Calculated properties

According to DFT-r2SCAN, ordered ZnS0.25Se0.75 in I-42m (+1% [001] uniaxial strain) has a static dielectric constant of 9.
According to DFT-PBEsol, Hf3Zn2In in P4/mmm (+0.5% [001] uniaxial strain) has a density of states within about 0.2 eV of the Fermi level of 0.731 states/eV per atom, an energy relative to the unstrained cell of 0.072 meV/atom and a uniaxial stress, positive in tension of 0.524 GPa.
According to optB88-vdW, CsSrInCl6 in P312 has a formation energy of -2.0 eV/atom.
At the DFT-HSE06 level, NaYAs2O7 in C2 (+2% [100] uniaxial strain) shows a calculated smallest direct gap of 5.847 eV.
According to DFT-PBEsol, fluorite-type PtIn2 has a lowest optical phonon at the zone centre (negative if imaginary) of 143.2 cm⁻¹.
According to DFT (LDA), Sr2ZrPbO6 in Pm has a hole mass (harmonic mean over directions) of 2.585 m_e.
According to DFT (LDA), epsilon-bismuth(III) oxide ((100) biaxial strain, ε = +3%) has an energy relative to the unstrained cell of 8.381 meV/atom and a mean in-plane stress, positive in tension of 2.553 GPa.
At the DFT-PBEsol level, CaBiTe3 in C2/m shows a volume of 39 Å³/atom.